Calculated properties

LDA run on W2ZrS5Te in P3m1 finished: D(E) averaged from about 0.2 eV below to about 0.2 eV above EF = 0.236 states/eV per atom
vdW-DF-C09 run on TaTiPtSe6 in Cm, at 1 GPa finished: D(E) averaged from about 0.2 eV below to about 0.2 eV above EF = 0.538 states/eV per atom
optB88-vdW run on Ti2SiSbTe2 in P-4m2 finished: D(E) averaged from about 0.2 eV below to about 0.2 eV above EF = 0.452 states/eV per atom
PBEsol run on Rh3Ni7 in C2/m, (100) in-plane biaxial strain of +1% finished: D(E) averaged from about 0.2 eV below to about 0.2 eV above EF = 1.697 states/eV per atom, spin polarisation of the electronic states near the Fermi level = -35.92 %, largest on-site spin moment = 0.670 μ_B, strain energy = 2.812 meV/atom, average in-plane stress (σxx + σyy)/2 (tensile > 0) = 4.242 GPa
PBEsol+SOC run on PbMn2S6 in P-31m (remark: not the ground state) finished: D(E) averaged from about 0.2 eV below to about 0.2 eV above EF = 0.503 states/eV per atom, largest on-site spin moment = 2.576 μ_B, maximum absolute local orbital moment = 0.003 μ_B
optPBE-vdW run on B5N2Sb3 in Cm finished: D(E) averaged from about 0.2 eV below to about 0.2 eV above EF = 0.099 states/eV per atom
BEEF-vdW run on Ni7Cu3 in C2/m finished: D(E) averaged from about 0.2 eV below to about 0.2 eV above EF = 1.170 states/eV per atom, spin polarisation of the electronic states near the Fermi level = -65.79 %, largest on-site spin moment = 0.523 μ_B
LDA run on TiTa4Co5 in P4/mmm finished: D(E) averaged from about 0.2 eV below to about 0.2 eV above EF = 0.973 states/eV per atom
LDA+SOC run on LaCoPdSb2 in P4/nmm finished: D(E) averaged from about 0.2 eV below to about 0.2 eV above EF = 0.496 states/eV per atom
OFR2 run on BaSbAs in P21/m, uniaxially strained by -0.5% along [001] (remark: doubtful) finished: D(E) averaged from about 0.2 eV below to about 0.2 eV above EF = 0.317 states/eV per atom
PBEsol run on BaRh3Zn2 in P6/mmm (remark: doubtful: the average over energy may be far from the value at the Fermi level itself, and can even change the other way) finished: D(E) averaged from about 0.2 eV below to about 0.2 eV above EF = 1.151 states/eV per atom
LDA run on PtNi2Ge4 in R-3m, +2.4% biaxial strain in the (0001) plane finished: D(E) averaged from about 0.2 eV below to about 0.2 eV above EF = 0.338 states/eV per atom, strain energy = 14.63 meV/atom, average in-plane stress (σxx + σyy)/2 (tensile > 0) = 6.343 GPa